Simulation summary

a shorted capacitor of polar (Pca21) Hf0.5Zr0.5O2 (111) between Rh(111) electrodes (6 cation planes thick, ordered alloy, fcc Rh strained to fit the film, abrupt single-domain model, polarization counted from cubic fluorite, with 1 O removed for each outermost cation at its top interface, polarized toward the top interface, at the interface that the polarization points away from) was studied in r2SCAN+rVV10 (remark: not checked against measurements), where its density of atomic contacts across the interface between film-side Hf and electrode-side Rh equals 15.5 per nm², its shortest Hf(film)–Rh(electrode) distance equals 2.94 Å and its average Hf(film)–Rh(electrode) contact distance equals 3.38 Å.